## HfZrO4 [Pc], Al on Hf's site next to W on Hf's site, polar orthorhombic phase, Hf and Zr in alternate (001) planes, charge -1, spin 1, about C1 symmetry, nucleus: Zr with 7 O at 2.09 to 2.29 Å, 3.38 Å from the atom with the most spin
DD-PBE0 on HSE06 geometries results
remark: hardly checked against measurements for such a metal; the isotropic part lacks core polarization
⁹¹Zr anisotropic hyperfine coupling constant b (A∥ = a + 2b): -0.55 MHz

## monoclinic ZrO2 [P21/c], oxygen–silicon defect pair (O_i–Si_Zr), charge -1, spin 1/2, about C1 symmetry, nucleus: Zr with 8 O at 2.07 to 2.40 Å, 2.26 Å from the atom with the most spin
DD-PBE0 on HSE06 geometries results
remark: this charge is never the stable one; the isotropic part lacks core polarization
⁹¹Zr anisotropic hyperfine coupling constant b (A∥ = a + 2b): 0.35 MHz